Calculated properties

[HSE06] Pd4Cr, (001) surface slab, about 8 Å thick, with Ta for the outermost Cr: total magnetic moment per atom = 0.45 μB/atom